reconstruction of clean monoclinic HfO2(001) in which S was then put in place of O at 11.4 per nm², recoil ejection of S from the surface, S atom 1.84 Å below the topmost atom, with 6 S-Hf bonds to the surface, 10.09 eV recoil along the outward surface normal, 1.06 nm² cell, 0 K, single trajectory | r2SCAN molecular dynamics | net upward shift of the sulfur atom 72.79 fs into the trajectory: 3.55 Å | net upward shift of the sulfur atom 96.79 fs into the trajectory: 4.03 Å | net upward shift of the sulfur atom 129.79 fs into the trajectory: 4.51 Å | net upward shift of the sulfur atom 171.79 fs into the trajectory: 5.01 Å